DFT results

We ran GAM on Bi6Se4S2Te3 (Cm) (remark: doubtful: it includes the strain energy of another functional's geometry) and found that its enthalpy of mixing ΔH_mix from the R-3m end members Bi2Se2Te and Bi2S2Te is 0.238 meV per atom.
We ran hybrid DFT (HSE06) on neutral V_Mo in KFeMo2O8 (P-3) (36-atom cell) and found that its mean radial shift ⟨Δr⟩ of the defect's first neighbours (negative if inward) is -0.492 Å and its max. displacement of host atoms is 1.939 Å.
When neutral Zr_Te in a sheet of ZrTe (zirconium monotelluride) (36-atom cell) is calculated with DFT-PBEsol (remark: doubtful), the net μ_spin per cell is 0.427 μ_B and the maximum spin magnetic moment on a single atom is 0.040 μ_B.
We ran mBJ on Ta_Ge in GeS2 (germanium disulfide) (P42/nmc) (1 in 8) (remark: doubtful) and found that its net μ_spin per cell is 0.111 μ_B and its maximum spin magnetic moment on a single atom is 0.062 μ_B.